r2SCAN+SOC gives mobile electrons in AuAsTeO₆ (space group P3̄1c) (remark: The undoped crystal's own electrons and holes change the coefficient by 10 μV/K or more up to 10²⁰ per cm³ at 300 K, up to 10²⁰ at 600 K and up to 10²⁰ at 900 K, and the second set's often at heavier doping and lower temperature too. Those values, of which some even have their sign reversed, hang on the overlap, and on giving electrons and holes the same relaxation time. r2SCAN can close a real gap) a Seebeck coefficient at 600 K (doping 1e+18 per cm³) of 10 μV/K, a Seebeck coefficient at 600 K (doping 1e+19 per cm³) of 10 μV/K and a Seebeck coefficient at 600 K (doping 1e+20 per cm³) of 2 μV/K.

r2SCAN+rVV10 gives BaCoGa (space group P4/nmm) a quadrupole coupling size (Co) of 39.7 MHz, a highest NQR line (Co) of 8.51 MHz, a field gradient Vzz (Ga) of 4.31 ×10²¹ V/m², a field gradient's asymmetry (Ga) of 0.01, a quadrupole coupling size (Ga) of 17.8 MHz and a highest NQR line (Ga) of 8.92 MHz.

r2SCAN+rVV10 with HSE06 band edges predicts that a fluorine-on-oxygen antisite defect (F_O) in PtOF₂ (space group Pca2₁) has a transition level below conduction band (0/-1) of 0.22 eV.

DFT-r2SCAN predicts that Au-197 Mossbauer data on Fe₄Rh₅Au (space group P4/mmm) has a quadrupole splitting (Au) of 0.25 mm/s, a field gradient Vzz (Au) of 2.39 ×10²¹ V/m² and a field gradient's asymmetry (Au) of 0.00.

DFT-r2SCAN gives the 197Au Mössbauer spectrum of SrLaPtAu (space group Amm2) a quadrupole splitting (Au) of 1.52 mm/s, a field gradient Vzz (Au) of 13.8 ×10²¹ V/m² and a field gradient's asymmetry (Au) of 0.48.

DFT-r2SCAN gives Au-197 Mossbauer data on Ca₃AuZn₈ (space group R3m) a quadrupole splitting (Au) of 0.07 mm/s, a field gradient Vzz (Au) of 0.62 ×10²¹ V/m² and a field gradient's asymmetry (Au) of 0.00.

r2SCAN+SOC gives LaFe₂SiP (space group I4mm) an orbital moments (spins along [1 −1 0], Fe) of 0.068 μB and an orbital moments (spins along [110], Fe) of 0.062 μB.

DFT-r2SCAN gives CoPt₂ (space group Cmcm) a reflectance (450 nm) of 63 %, a reflectance (550 nm) of 68 %, a reflectance (633 nm) of 70 % and a reflectance (650 nm) of 71 %.